Calculated properties

r2SCAN run on interstitial H near the HfO2/In-terminated InP(001) interface, 1.3 Å into the InP from interface 2, the lower cation-terminated (001) face of InP against HfO2, bonded to 1 O at charge +1, bonded to 1 Hf + 1 In at charge -1 (remark: one site in one model; one charge is only metastable; its depth differs with its charge; the same calculation in HSE06 missed its lab check) finished: transition level above valence band of InP (+1/0) = 2.80 eV, transition level above valence band of InP (+1/-1) = 1.67 eV
HISS run on near-interfacial O vacancy in the Al2O3/InP(001) heterostructure (In-terminated substrate), 3.3 Å into the amorphous Al2O3 from interface 2, the lower cation-terminated (001) face of InP against Al2O3, at a site bonded to 3 Al (remark: one site in one model; a metastable level in HSE06; the same calculation in HSE06 missed its lab check) finished: transition level above valence band of InP (+1/0) = 1.26 eV